crystal & system & functional & remark & enthalpy at 298 K relative to the separated reactants [kJ/mol] \\
\hline
the product complex of the gas-phase reaction Si(CH3)3(NHSi(CH3)3) + Si(OH)3(Si(OH)3) → Si(CH3)3(Si(OH)3) + Si(CH3)3(NHSi(OH)3) & singlet; second reactant: a molecular model of an oxygen vacancy, which is an Si-Si bond; surface modeled: silica & PW6B95-D3(BJ)//ωB97X-D3(BJ) & not checked against measurements & -69.5 \\
product complex for the gas-phase ligand-exchange reaction MoOF4 + Si2H6 → MoH(O)F3 + SiH3SiH2F & singlet & r2SCAN-D4//ωB97X-D3(BJ) & not checked against measurements & -17.6 \\
prereactive complex in the gas-phase abstraction reaction of Al(CH3)2Cl with CH3 forming Al(CH2)(CH3)Cl and CH4 & doublet & ωB97M-V//ωB97X-D3(BJ) & not checked against measurements & -28.1 \\
intermediate in the gas-phase ligand-exchange reaction ZrCl4 + BH3 → ZrHCl3 + BH2Cl & singlet, with both the old and the new bonds & PW6B95-D3(BJ)//ωB97X-D3(BJ) & not checked against measurements & -82.8 \\
the reactant complex of the gas-phase reaction HfCp2Cl2 + HOSiH2OSiH2OH → Hf(OSiH2OSiH2OH)CpCl2 + CpH & singlet; second reactant: a molecular model of a pair of neighbouring silanols; surface modeled: silica & PBE0-D3(BJ)//ωB97X-D3(BJ) & not checked against measurements & -47.9 \\
intermediate in the gas-phase ligand-exchange reaction InCl3 + BH3 → InHCl2 + BH2Cl & singlet, with both the old and the new bonds & ωB97M-V//ωB97X-D3(BJ) & not checked against measurements & -65.4 \\
product complex for the gas-phase ligand-exchange reaction NbF5 + AlH(CH3)2 → NbHF4 + Al(CH3)2F & singlet & r2SCAN-D4//ωB97X-D3(BJ) & not checked against measurements & -145.4 \\
an intermediate of the gas-phase reaction Hf(CH3O)(MeCp)2(CH3) + cyclo[OSiH2OSiH2] → Hf(OSiH2OSiH2OCH3)(MeCp)2(CH3) & singlet, with both the old and the new bonds; second reactant: a molecular model of a siloxane ring of two Si; surface modeled: silica & PBE0-D3(BJ)//ωB97X-D3(BJ) & not checked against measurements & -93.7 \\
post-abstraction complex for RuOF4 + SiCl3 → RuOF3 + SiCl3F (gas phase) & doublet & PBE0-D3(BJ)//ωB97X-D3(BJ) & not checked against measurements & -369.6 \\
product complex of the gas-phase ligand exchange Al(CH3CH(CH3)O)(CH3)2 + SiH2Cl2 → Al(CH3CH(CH3)O)(CH3)Cl + SiH2ClCH3 & singlet & r2SCAN-D4//ωB97X-D3(BJ) & not checked against measurements & -122.3 \\
the reactant complex of the gas-phase ligand exchange ScCl3 + AlH(CH3)2 → ScHCl2 + Al(CH3)2Cl & singlet & PBE0-D3(BJ)//ωB97X-D3(BJ) & not checked against measurements & -143.6 \\
reactant complex of the gas-phase reaction HN(CH3)2 + SiCl(OSiH3)3 → HCl + Si(OSiH3)3(N(CH3)2) & singlet; second reactant: a molecular model of a chloride; surface modeled: silica & PW6B95-D3(BJ)//ωB97X-D3(BJ) & not checked against measurements & -29.0 \\